DFT results

Zr2MoO7 [C2/c] by r²SCAN+rVV10 -> mass per unit volume 4.49 g cm⁻³, formation energy with respect to competing phases 106 meV per atom, E_coh 6.81 eV atom⁻¹
MoMn3C [Pm-3m, #221] by r²SCAN -> mass per unit volume 8.10 g cm⁻³, formation energy with respect to competing phases 241 meV per atom, E_coh 4.42 eV atom⁻¹, total DOS at the Fermi energy 0.49 per eV per atom
Mn2Pd3S6 [R-3m, #166] by r²SCAN -> mass per unit volume 4.40 g cm⁻³, formation energy with respect to competing phases 50 meV per atom, E_coh 3.94 eV atom⁻¹, total DOS at the Fermi energy 0.17 per eV per atom
Ag2Cu3O6 [P-1, #2] by r²SCAN -> mass per unit volume 6.30 g cm⁻³, formation energy with respect to competing phases 42 meV per atom, E_coh 3.61 eV atom⁻¹, total DOS at the Fermi energy 0.48 per eV per atom
lacunar spinel GaV4S8 [F-43m, #216] by PBEsol -> mass per unit volume 4.10 g cm⁻³, formation energy with respect to competing phases 8 meV per atom, total DOS at the Fermi energy 0.63 per eV per atom
YAu3P2 [Cmcm, #63] by r²SCAN+rVV10 -> mass per unit volume 9.94 g cm⁻³, formation energy with respect to competing phases 92 meV per atom, E_coh 4.39 eV atom⁻¹, total DOS at the Fermi energy 0.17 per eV per atom
Mn3Ni [Pm-3m, #221] by OFR2 -> mass per unit volume 8.47 g cm⁻³, total DOS at the Fermi energy 0.66 per eV per atom
CaIr3 [Cmcm, #63] by r²SCAN -> mass per unit volume 14.49 g cm⁻³, formation energy with respect to competing phases 333 meV per atom, E_coh 5.94 eV atom⁻¹, total DOS at the Fermi energy 0.89 per eV per atom
MgNiAl5 [P4/mmm] by r²SCAN -> mass per unit volume 3.21 g cm⁻³, formation energy with respect to competing phases 37 meV per atom, E_coh 3.68 eV atom⁻¹, total DOS at the Fermi energy 0.31 per eV per atom
Y2CoSe2F4 [P3m1] by r²SCAN+rVV10 -> mass per unit volume 5.53 g cm⁻³, formation energy with respect to competing phases 35 meV per atom, E_coh 5.64 eV atom⁻¹, total DOS at the Fermi energy 0.06 per eV per atom
MgFe4V2O12 [Cm] by r²SCAN+U -> mass per unit volume 3.92 g cm⁻³, formation energy with respect to competing phases 113 meV per atom
WBC [Pnma] by r²SCAN -> mass per unit volume 12.19 g cm⁻³, formation energy with respect to competing phases 395 meV per atom, E_coh 7.12 eV atom⁻¹, total DOS at the Fermi energy 0.19 per eV per atom